Q: What does ωB97M(2)//PBE0-D3(BJ) give for the gas-phase reaction [BH2(NH2)]2 → 2 BH2(NH2) (remark: not checked against measurements)?
A: The enthalpy change of dissociation at 298 K is 66.4 kJ mol⁻¹.

Q: What does HSE06 on r²SCAN geometries give for a Ga atom (bonded to 4 O at 1.83 to 1.87 Å) in amorphous indium gallium zinc oxide with an atomic ratio of In:Ga:Zn = 2:1:1 (quenched sample no. 7, free of defects) (remark: such values missed their lab check; a learned potential made the glass; the sign means little, as η is near 1)?
A: The ⁷¹Ga quadrupole coupling C_Q (eQV_zz/h) is 7.6 MHz.

Task: estimate the r2SCAN result for an O atom (bonded to 1 In, 1 Ga and 1 Zn; 3.19 Å from the defect) at an O vacancy holding two H (charge 0; as two H on metals; the missing O was bonded to 2 Ga and 1 Zn; nearest metals Ga at 1.9 Å, Zn at 2.1 Å, Ga at 2.2 Å, In at 3.4 Å and Ga at 3.7 Å) in low-density amorphous structure of InGaZnO$_{4}$ at 5.24 grams per cubic centimetre (remark: such values missed their lab check; a learned potential made the glass; the sign means little, as η is near 1).
Answer: C_Q(¹⁷O) 5.12 MHz and electric field gradient asymmetry parameter 0.90

Q: What does ωB97X-D3(BJ) give for gaseous GeOCl (name: chlorooxogermanium)?
A: The r(Ge-O) is 1.658 Å, the r(Ge-Cl) is 2.158 Å and the angle subtended at Ge by Cl and O is 119 deg.

Q: What does ωB97M-V//ωB97X-D3(BJ) give for the electron-induced dipolar dissociation of gaseous PtOF$_{2}$ into O⁻ and PtF$_{2}$⁺ (remark: not checked against measurements; unsure, as CCSD(T) disagrees)?
A: The thermochemical onset at 0 K is 12.16 eV.

Task: estimate the RPBE result for regular In-O bond near the a-Al$_{2}$O$_{3}$/a-In$_{3}$GaZn$_{2}$O$_{8}$ interface (1.7 Å into the amorphous In3GaZn2O8 from interface 1, total charge 0, reaction: In-O + H2 → In-H + H-O) (remark: one path at one site in one model; may include a change elsewhere in the stack; the end is hardly a minimum; no saddle lies above both ends; not checked against measurements).
Answer: E$_{TS}$ − E$_{FS}$ 0.00 eV

Q: What does r²SCAN+rVV10 give for pyrrolidine adsorbed on hydroxylated α-Al2O3(0001), with 15.3 bridging OH per nm² (0.73 intact molecules per nm²)?
A: The shortest H···N hydrogen-bond distance (surface O-H donor) is 1.76 Å, the largest change in C-C bond length on adsorption is -0.020 Å and the largest adsorption-induced change in C-H bond length is 0.012 Å.

Task: estimate the DD-r²SCAN result for the O$_\text{i}$ defect in α-quartz SiO$_{2}$ (most favourable atomic arrangement for each defect charge) (remark: not checked against measurements).
Answer: relaxation volume in charge state 0 15.7 Å3, slope of the defect formation energy versus biaxial strain in the (001) plane (tensile positive) for charge state 0 -35 meV/%, lowest slope of formation energy vs. tensile strain among defect orientations, uniaxial stress along [100], charge 0 -16 meV/% and strain derivative of the defect formation energy for uniaxial stress along [100] (tensile strain positive), charge state 0, maximum over defect orientations -13 meV/%

Q: What does DD-RSH-CAM give for the O$_\text{i}$ defect in cubic GaP (remark: a charge may not be stable; a lower state may be missing; this method missed its lab check)?
A: The (2-/0) level relative to the valence band maximum is 2.09 eV and the (2-/0) level's depth below the conduction band minimum is 0.23 eV.

Q: What does r²SCAN-D4//PBE0-D3(BJ) give for the gas-phase reaction InCl2(O2CH) → InHCl2 + CO2 (remark: not checked against measurements)?
A: The ΔH^‡(298 K), single step is 140.3 kJ mol⁻¹.

Task: estimate the r²SCAN+rVV10 result for AlMe2Cl adsorbate on Si(100)-(2×1) with every dimer atom carrying one H (0.85 intact molecules per nm²) (remark: not checked against measurements; counts from the monomer, though the vapour can be largely dimers).
Answer: adsorption energy, negative when adsorption is favourable -0.59 eV

Q: What does r2SCAN give for the C-C pair (C off-centre on a vacant Ni site) in NiAl (Pm$\bar{3}$m, no. 221) (CsCl-type host, 108-site simulation cell, actual pair spacing 3.18 Å vs 2.86 Å between lattice sites, 1 host atom adjacent to both, each C neighboring 1 Ni and 4 Al)?
A: The change in total relaxation volume on association of the two defects is -0.3 Å3, the largest shift in position of any host atom is 0.23 Å, the Bader charge on C is -2.47 e, the shortest carbon-nickel distance is 1.96 Å and the offset Δr(C) from the lattice site is 1.13 Å.

Q: What does r2SCAN give for an O atom (of a hydroxyl; neighbours Ga at 1.88 Å (which has 4 O), In at 2.14 Å (5 O); H at 1.007 Å; 1.01 Å from the defect) at interstitial H (charge +1; as a hydroxyl; nearest metals Ga at 2.4 Å, In at 2.7 Å, In at 2.7 Å, Ga at 3.0 Å and Zn at 3.3 Å) in amorphous In-Ga-Zn oxide (In:Ga:Zn = 1:3:2) (remark: such values missed their lab check; a learned potential made the glass)?
A: The C_Q(¹⁷O) is 5.86 MHz and the electric field gradient asymmetry parameter is 0.56.

Q: What does PBE0-D3(BJ)//ωB97X-D3(BJ) give for the electron-induced dipolar dissociation of gaseous SiBr$_{2}$I into Br⁻ and SiBrI⁺ (remark: not checked against measurements)?
A: The thermochemical onset at 0 K is 7.97 eV.

Q: What does harmonic transition-state theory on RPBE//rev-vdW-DF2 give for the reaction Ru(cyclo[C(CH2CH2)CHCHCHCHCH])(CH2CHCHCH2)* → Ru(CH2CHCHCH2)* + cyclo[C(CH2CH2)CHCHCHCHCH]* on Ru(10-15) (remark: the barrier may be too low, as DFT didn't follow the whole path)?
A: The log₁₀(k_−1/s⁻¹), reverse step, per site with θ = 1 for each reacting adsorbate, T = 300 °C is 3.0.

Task: estimate the PBEsol result for B2 ScPd (remark: not checked against measurements).
Answer: ρ₀λ product (constant mean free path approximation) 7.60 ×10⁻¹⁶ Ω m²

Q: What does r²SCAN+rVV10 give for CoCp(CO)2 adsorbed on bare Cu2O(111) (0.81 intact molecules per nm²) (remark: the surface is metastable, as it has a lower form; a bond of the surface opens)?
A: The largest change in C-C bond length on adsorption is 0.024 Å.

Q: What does PBE0-D3(BJ)/SMD//B3LYP-D4 give for the aqueous reaction of water with the SiGe model cluster Ge(SiH$_{3}$)$_{2}$F-SiH$_{3}$ that breaks the Ge–Si bond (associative reaction in pure water with 3 more waters included explicitly) (remark: this method missed its lab check; ωB97M-V's barriers for Ge and SiGe are far above those from measured etch rates)?
A: The effective activation Gibbs energy at 25 °C (maximum rise above the lowest preceding minimum, reactants included) is 160.3 kJ mol⁻¹ and the log10 of the Eyring rate constant per bond (s⁻¹) in pure water at 25 °C is -15.3.

Task: estimate the RPBE//r²SCAN+rVV10 result for initially bare AlN(10-10), after adsorbing 4.3 Cl per nm² (0.93 nm² cell) (remark: a rebuilt layer, which a real surface needn't reach).
Answer: shift of the vacuum level from the unmodified surface, relative to the potential deep in the slab 1.64 eV

Q: What does r2SCAN give for the Si$_\text{Ga}$–N$_\text{i}$ pair in wurtzite GaN (charge 0, atom: Si with 4 N at 1.66 to 1.79 Å, part of the defect)?
A: The net Bader charge on Si in the ground state is 3.04 e.

Q: What does rev-vdW-DF2 give for W((CH3)3CN)(N(CH3)2)2 adsorbed on W(110)?
A: The Bader charge on the adsorbate (net) is -0.72 e, the adsorption-induced work function change at a coverage of one adsorbate per 1.78 nm² is -1.17 eV and the wavenumber of the stiffest harmonic adsorbate mode is 3026 cm^-1.

Q: What does transition-state theory on RPBE//r²SCAN+rVV10 give for the reaction Mg (adatom) + Al (top layer) → Mg (top layer) + Al (adatom) (an adatom's exchange into the top layer) on clean AlN(11-20) (1.07 nm² cell) (remark: not checked against measurements)?
A: The log10 of the rate constant in s⁻¹ at 1100 °C is 7.7, the log10 of the rate constant in s⁻¹ at 1350 °C is 8.5 and the log10 of the rate constant in s⁻¹ at 1600 °C is 9.1.

Task: estimate the rev-vdW-DF2 result for the reaction CH3CH2CH3* → CH3CH2CH2* + H* on Ni(111) (remark: this method missed its lab check).
Answer: E$_{a}$ from the adsorbed reactant 0.74 eV and TS energy vs. gas-phase reactant 0.39 eV

Task: estimate the r²SCAN+rVV10 on r²SCAN geometries result for interstitially incorporated Cu in amorphous Ta$_{2}$O$_{5}$ (charge state +2, E$_{F}$ at midgap, averaged over the lowest-energy site of each cell) (remark: not checked against measurements; a learned potential made the glass).
Answer: incorporation energy with respect to bulk Cu -0.01 eV and dissolution energy with respect to a free Cu atom -4.15 eV

Task: estimate the ωB97X-D3(BJ) result for gaseous CH2FCHF⁻ (singlet, in loosely held pieces, anion of: 1,2-difluoroethyl radical).
Answer: minimum Hirshfeld charge on a single F atom -0.72 e and maximum Hirshfeld partial charge among the F atoms -0.15 e

Task: estimate the LAK on r²SCAN geometries result for a Zn atom (neighbours O at 1.94, 1.95 and 2.01 Å; nearest metal Zn at 2.97 Å; 1.95 Å from the defect) at an O vacancy (charge +1; the missing O was bonded to 1 Ga and 2 Zn; nearest metals Ga at 1.8 Å, Zn at 2.0 Å, Zn at 2.7 Å, Zn at 2.8 Å and Zn at 2.8 Å) in amorphous GaZnO_x (Ga/Zn = 1/5) (remark: a learned potential made the glass; this form is never the stable one in HSE06).
Answer: s-channel spin population in the atom's projector augmented-wave sphere 0.012 electrons, p spin population ρ$_{p}$ inside the atom's PAW sphere 0.024 electrons and d-orbital spin population in the atom's PAW sphere 0.015 electrons

Q: What does harmonic transition-state theory on RPBE//rev-vdW-DF2 give for the reaction CH$_{2}$CHCH* + O* → CH$_{2}$CHC* + OH* on the Ir(211) surface (remark: a much lower path may exist)?
A: The log10 k$_{fwd}$ (s⁻¹ per site, unit coverages) at 200 °C is -10.0, the log10 k$_{fwd}$ (s⁻¹ per site, unit coverages) at 300 °C is -6.0, the log10 k$_{fwd}$ (s⁻¹ per site, unit coverages) at 400 °C is -3.2 and the log₁₀(k_−1/s⁻¹), reverse step, per site with θ = 1 for each reacting adsorbate, T = 300 °C is -4.7.

Task: estimate the PBE0-D3(BJ)//ωB97X-D3(BJ) result for the gas-phase dissociative electron attachment e⁻ + HfF4(OMe2) → HfF4⁻ + Me2O (remark: not checked against measurements).
Answer: thermochemical onset at 0 K 0.41 eV

Task: estimate the HSE06 on r²SCAN+rVV10 geometries result for a free-standing (100) film of 8 cation layers cut from rock salt (Fm-3m) MgO (at -2% biaxial strain, bare) (remark: this method missed its lab check; the k-mesh can miss a band edge).
Answer: ionization energy (IE) from the bulk VBM to the mean vacuum level of the two faces 6.00 eV

Q: What does PBEsol give for supported Mo_6 cluster on bare β-phase Mo$_{2}$N(001) (most stable structure located, not reacted with the substrate) (remark: the same calculation in r2SCAN+rVV10 missed its lab check)?
A: The average adatom–adatom binding energy per atom of the cluster, isolated-adatom reference (positive = attractive) is 0.92 eV, the energy cost of splitting off one atom as an isolated adatom is 1.38 eV, the formation energy per atom with respect to bulk metal is 1.33 eV and the E$_{b}$/n relative to isolated gas-phase atoms (positive = bound) is 5.79 eV.

Task: estimate the LDA result for (Sr, Hf)-codoped w-AlN with Sr on 4.17% and Hf on 4.17% of cation sites (fully relaxed, single Al$_{44}$Sr$_{2}$Hf$_{2}$N$_{48}$ SQS) (remark: the same calculation in r2SCAN+rVV10 missed its lab check).
Answer: high-frequency relative permittivity ε$_{∞}$ perpendicular to c 4.76 and ion-clamped dielectric constant parallel to c 4.97

Q: What does r2SCAN give for the (013) twin boundary in m-HfO$_{2}$ (remark: not checked against measurements; a lower structure may exist; the work of separation may be too high; may not be converged; may depend on the cell's size)?
A: The work of separation of the interface is 2.25 J/m^2.